{"formula": "MgZnMo2N4", "sg": "P-3m1", "case": "neutral N vacancy (next to 3 Mg and 3 Mo), 32-atom cell, from the pure elements", "xc": "r²SCAN", "E_f [eV]": 3.73}
{"formula": "Sr2ZnPBi", "sg": "P21/m", "case": "(010) surface, 6.7 Å film", "xc": "r²SCAN", "surface energy [J/m²]": 0.77}
{"formula": "HfTiNbSn", "sg": "P4mm", "xc": "r²SCAN+SOC", "remark": "doubtful: it includes the strain energy of another functional's geometry", "E_form [eV/atom]": -0.29}
{"formula": "D03 WTa3", "sg": "Fm-3m", "xc": "LDA", "remark": "doubtful", "reflectance at 589 nm [%]": 50.35, "index of refraction n for 589 nm light": 3.137, "optical extinction coefficient at a wavelength of 589 nm": 2.856, "optical extinction coefficient at a wavelength of 193 nm": 3.191}
{"formula": "YbAl2Ge2", "sg": "P-3m1", "case": "(0001)-oriented surface, d_slab = 13.5 Å", "xc": "r²SCAN+SOC", "E_vac − E_F [eV]": 4.08}
{"formula": "BaCaAu2", "sg": "Fm-3m", "xc": "LDA", "softest optical mode frequency at q = 0 (negative if unstable) [cm^-1]": 59.63}
{"formula": "Sb2Te5", "sg": "C2/m", "xc": "rVV10", "volume [A^3/atom]": 37.0}
{"formula": "Zr2NiZn3", "case": "(10-10) film, about 9 Å thick (on the ordered crystal's own axes)", "xc": "HSE06", "net spin moment [Bohr magnetons per atom]": 0.32}
{"formula": "Ta6W5Ru", "sg": "Immm", "xc": "N12", "electronic DOS in a window of about ±0.4 eV centered on the Fermi energy [states/eV per atom]": 0.586}
{"formula": "PtZn3", "sg": "Pm-3m", "case": "Cu_Pt, substituted fraction x = 1/8", "xc": "HSE06", "remark": "doubtful", "substitution energy [eV]": 1.60}
{"formula": "Fe2Pt2Ni5", "case": "film with its surfaces parallel to the (100) planes, around 12 Å in thickness, indices relative to the ordered structure's axes, outermost Ni exchanged for Pd", "xc": "HSE06", "net spin moment [Bohr magnetons per atom]": 1.10}
{"formula": "TiMoSi2C4", "sg": "P3m1", "case": "neutral C_Si (site 2 of 2), vs. pure elements, 32 atoms/cell", "xc": "r²SCAN", "E_f [eV]": 4.46}
{"formula": "ScInGaN3", "sg": "P3m1", "case": "Cd_Sc (site 2 of 2), substituted fraction x = 1/6", "xc": "HSE06", "remark": "doubtful: it includes the strain energy of another functional's geometry", "substitution energy [eV]": 6.64}
{"formula": "Cd2Zn3S5", "sg": "Cm", "case": "(010)-oriented surface, d_slab = 7.8 Å", "xc": "HSE06", "surface energy [J/m²]": 0.41}
{"formula": "NiAg7Au4In4", "sg": "P-43m", "xc": "PBEsol", "remark": "doubtful", "index of refraction n for 589 nm light": 1.659, "index of refraction n for 193 nm light": 1.197}
{"formula": "BiGaO3", "sg": "R-3", "case": "(11-20)-oriented surface, d_slab = 5.2 Å", "xc": "PBEsol", "valence band maximum below the vacuum level [eV]": 6.41}
{"formula": "AlIn2Ga5As7Sb", "sg": "Pm", "xc": "r²SCAN", "volume [A^3/atom]": 25.0}
{"formula": "MgHg2Te3", "sg": "Cmc21", "case": "(100)-oriented surface, d_slab = 6.9 Å", "xc": "TM", "computed smallest valence-to-conduction band gap at the same k-point [eV]": 1.909}
{"formula": "Ca3Cu4Si2", "sg": "C2/m", "case": "neutral Si_i, vs. pure elements, 27 atoms/cell", "xc": "r²SCAN", "E_f [eV]": 0.19}
{"formula": "Mg4Pd5Au", "sg": "P4/mmm", "case": "(110)-oriented surface, d_slab = 4.5 Å", "xc": "r²SCAN", "surface energy [J/m²]": 1.13}
{"formula": "Ta4WMo3", "sg": "Pmmm", "case": "neutral V_Mo (site 1 of 2), vs. pure elements, 32 atoms/cell", "xc": "HSE06", "remark": "doubtful: it includes the strain energy of another functional's geometry", "E_f [eV]": 3.71}
{"formula": "L12 VPd3", "xc": "HISS", "electronic DOS in a window of about ±0.4 eV centered on the Fermi energy [states/eV per atom]": 0.561, "DOS spin polarization near E_F [%]": -17.98, "maximum spin magnetic moment on a single atom [μ_B]": 2.497}
{"formula": "Bi12SnO20", "sg": "I23", "case": "Se_O (3-fold site), substituted fraction x = 1/20", "xc": "PBEsol", "substitution energy [eV]": 2.11}
{"formula": "Ti2Pt3Ni3", "sg": "Pmmm", "case": "neutral Ti_Pt (next to 6 Ni, 2 Pt and 4 Ti), 32-atom supercell", "xc": "r²SCAN", "mean radial shift ⟨Δr⟩ of the defect's first neighbours (negative if inward) [Å]": 0.015, "max. displacement of host atoms [Å]": 0.069}